DFT results

ωB97M-V//ωB97X-D3(BJ) predicts that the gas-phase dissociation RhCp(CO)(thf) → Rh(CO)(thf) + Cp (thf: tetrahydrofuran) (remark: not checked against measurements) has a dissociation energy at 0 K of 2.85 eV.
PBE0-D3(BJ)//ωB97X-D3(BJ) predicts that the gas-phase dissociation SiCl3(hmds) → SiCl2(hmds) + Cl (hmds: bis(trimethylsilyl)amido) (remark: not checked against measurements) has a dissociation energy at 0 K of 4.54 eV.